{"compound": "tetragonal MnCoFe2Al8", "space_group": "P4/mmm", "system": "(1+1) SL", "method": "PBEsol", "second-order elastic constant C13 [GPa]": 110.7, "second-order elastic constant C33 [GPa]": 219.0, "second-order elastic constant C44 [GPa]": 166.1, "maximum local spin moment [μB]": 0.948, "νH": 0.236, "longitudinal wave speed cL in a polycrystal [km/s]": 7.663}